Task: estimate the PET-OMAD-S (machine-learned potential) result for Ti<sub>2</sub>Si<sub>3</sub> (Fdd2).
Answer: atomic volume 13.8 Å³/atom